DFT results

Calculations on the band of the bend of OH bonded to Si (the highest in wavenumber of 3 such; one mode per cell) at the reacting site before the step O-H* + SiMe3(NMe2) → O-SiMe2(NMe2)* + CH4 on amorphous SiO2 with 4.1 OH per nm² (1.5 nm² cell) with PBEsol (remark: not checked against measurements; one small patch, and a learned potential made the glass) yield an infrared band strength per cell for out-of-plane polarisation of 21 km/mol.